DFT results

the reaction MoCp2Cl2* + Zn* → MoCp2Cl* + ZnCl* on Mo(110) precovered with 14.3 Zn per nm², 1.75 nm² cell
functional: harmonic transition-state theory on optB88-vdW//rev-vdW-DF2
remark: the same calculation in rev-vdW-DF2 missed its lab check on clean surfaces' barriers; the path may rise further; only an estimate, as no saddle converged; may be too fast, as any rise to the separated fragments isn't counted
lg(k_f/s⁻¹) at 200 °C, site-normalised, unit coverages: 10.2
lg(k_f/s⁻¹) at 300 °C, site-normalised, unit coverages: 10.6
lg(k_f/s⁻¹) at 400 °C, site-normalised, unit coverages: 10.8

splitting of surface-bound Si₂H₆ into surface-bound SiH₃SiH₂ and one hydrogen adatom on the Si termination of C54-TiSi₂(111) precovered with CH₃ at an areal density of 10.3 nm⁻², A = 1.36 nm²
functional: harmonic transition-state theory on rev-vdW-DF2
remark: this method missed its lab check on clean surfaces' barriers; the surface itself rearranges; the layer rearranges into a lower form than its reference; an adsorbed state may be short-lived; the layer has a lower arrangement that the search missed; counts from the reactant's rearranged layer; may include a further rebuilding of the surface; the barrier may be too low, as DFT didn't follow the whole path
log10 k_fwd (s⁻¹) at 200 °C: -12.5
log10 k_fwd (s⁻¹) at 300 °C: -8.2
log10 k_fwd (s⁻¹) at 400 °C: -5.3

Ir(CH₂CHCH₂)(CO)₃* dissociation to Ir(CO)₃* + CH₂CHCH₂* on CH₂CHCH₂-precovered Ir(211) (2.2 CH₂CHCH₂ nm⁻²), A = 1.82 nm²
functional: harmonic transition-state theory on r2SCAN+rVV10//rev-vdW-DF2
remark: the same calculation in rev-vdW-DF2 missed its lab check on clean surfaces' barriers; it may split as it lands; only an estimate, as no saddle converged; may be too fast, as any rise to the separated fragments isn't counted
log10 k_fwd (s⁻¹) at 200 °C: 7.9
log10 k_fwd (s⁻¹) at 300 °C: 8.8
log10 k_fwd (s⁻¹) at 400 °C: 9.4

the reaction RhCl(CO)2* → RhCl(CO)* + CO* on Rh(211) precovered with 10.3 B per nm², 1.07 nm² cell
functional: harmonic transition-state theory on r2SCAN+rVV10//rev-vdW-DF2
remark: the same calculation in rev-vdW-DF2 missed its lab check on clean surfaces' barriers; it may split as it lands; the slab's lower magnetic state isn't used; may be too fast, as any rise to the separated fragments isn't counted
log10 k_fwd (s⁻¹) at 200 °C: 11.0
log10 k_fwd (s⁻¹) at 300 °C: 11.4
log10 k_fwd (s⁻¹) at 400 °C: 11.6

reaction Ru(chd)(CO)3* → Ru(chd)(CO)2* + CO* on Ru(10-15) precovered with 5.9 CO per nm², 1.69 nm² cell, chd: 1,3-cyclohexadiene
functional: harmonic transition-state theory on RPBE//rev-vdW-DF2
remark: may be too fast, as any rise to the separated fragments isn't counted
log10 k_fwd (s⁻¹) at 200 °C: 11.4
log10 k_fwd (s⁻¹) at 300 °C: 11.7
log10 k_fwd (s⁻¹) at 400 °C: 11.9

Zr(C₂H₅)F₃* + H* → ZrF₃* + C₂H₆* on Al-terminated D0₂₃-ZrAl₃(110)
functional: harmonic transition-state theory on r2SCAN+rVV10//rev-vdW-DF2
remark: the same calculation in rev-vdW-DF2 missed its lab check on barriers; the saddle is only one stage's, and another may be higher; DFT didn't follow the whole path
lg(k_f/s⁻¹) at 200 °C, site-normalised, unit coverages: 4.6
lg(k_f/s⁻¹) at 300 °C, site-normalised, unit coverages: 6.2
lg(k_f/s⁻¹) at 400 °C, site-normalised, unit coverages: 7.2
log10 k_b (s⁻¹ per site, unit coverages) at 300 °C: 8.6

reaction AlH3(N(CH3)3)* → AlH3* + N(CH3)3* on Al-terminated Al3Ta(110) precovered with 5.7 I per nm², A = 1.4 nm²
functional: harmonic transition-state theory on RPBE//rev-vdW-DF2
remark: the layer rearranges into a higher form than its reference, and a lower one may exist; an adsorbed state may be short-lived; the surface itself rearranges; only an estimate, as no saddle converged; may be too fast, as any rise to the separated fragments isn't counted
log10 k_fwd (s⁻¹) at 200 °C: 5.1
log10 k_fwd (s⁻¹) at 300 °C: 6.6
log10 k_fwd (s⁻¹) at 400 °C: 7.7

elementary step Si₃H₈* → SiH₃SiH₂* + SiH₃* over the Si termination of Mo₃Si(110) in the presence of preadsorbed iodine (5.9 atoms/nm²), A = 1.35 nm²
functional: harmonic transition-state theory on r2SCAN+rVV10//rev-vdW-DF2
remark: the same calculation in rev-vdW-DF2 missed its lab check on clean surfaces' barriers; it may split as it lands; the layer rearranges into a higher form than its reference, and a lower one may exist; no saddle, and the path may rise further
log10 k_fwd (s⁻¹) at 200 °C: -8.1
log10 k_fwd (s⁻¹) at 300 °C: -5.1
log10 k_fwd (s⁻¹) at 400 °C: -2.9

MoF₅_ads + Si_ads → MoF₄_ads + SiF_ads on the tetragonal MoSi₂(110) surface terminated by both Mo and Si
functional: harmonic transition-state theory on RPBE//rev-vdW-DF2
remark: a much lower path may exist
lg(k_f/s⁻¹) at 200 °C, site-normalised, unit coverages: -0.9
lg(k_f/s⁻¹) at 300 °C, site-normalised, unit coverages: 1.6
lg(k_f/s⁻¹) at 400 °C, site-normalised, unit coverages: 3.3
log10 k_b (s⁻¹ per site, unit coverages) at 300 °C: -6.8